MgNi2O3 (No. 15) by DFT-HSE06 (remark: not the ground state) -> calculated electronic band gap 3.59 eV
ZrTaSTe3 (P3m1), -3% biaxial strain in the (0001) plane by HSE06+D3(BJ) -> calculated electronic band gap 0.00 eV
YCr2AlO6 (R3), R3 order with 100% unlike pairs by DFT-r2SCAN -> calculated electronic band gap 2.34 eV
RbMg4PAs2 (P4/mmm), on the lattice of CsMg4PAs2 by DFT (LDA) -> calculated electronic band gap 1.24 eV
Nb4Mo (R-3m) by DFT-HSE06 -> calculated electronic band gap 0.00 eV
WVTe4 (Cmm2) by rev-vdW-DF2 -> calculated electronic band gap 0.00 eV
MnCu2NiTe4 (No. 111) by DFT-HSE06 -> calculated electronic band gap 0.00 eV
Ga8TeSe4S3 (No. 156), -2.4% biaxial strain in the (0001) plane, other dimensions held by rev-vdW-DF2 (remark: doubtful: the gap is so narrow that the bands may be crossed or inverted) -> calculated electronic band gap 0.08 eV
MoPt (Pmma) by DFT-PBEsol -> calculated electronic band gap 0.00 eV
Hf3SnS7Se (P3m1) by DFT (LDA) -> calculated electronic band gap 0.38 eV
PbMgSSe (No. 160), at 2 GPa by DFT-HSE06 -> calculated electronic band gap 0.47 eV
Sc3In3WO12 (No. 146) by OFR2 -> calculated electronic band gap 3.11 eV
MnFe5Pd2 (No. 47), +1% biaxial strain in the (001) plane by DFT-PBEsol -> calculated electronic band gap 0.00 eV
stannite-type Cu2ZnGeS4, +3% uniaxial strain along [001], other dimensions held by rSCAN -> calculated electronic band gap 0.74 eV; vs measured: unstrained Cu2ZnGeS4 (stannite, I-42m): band gap 2.25 eV (300 K, direct)
C4H10F4SiS2 (No. 14) by HSE06+D3 -> calculated electronic band gap 6.68 eV
TaF5 (No. 85), on the lattice of VF5 by rev-vdW-DF2 -> calculated electronic band gap 5.86 eV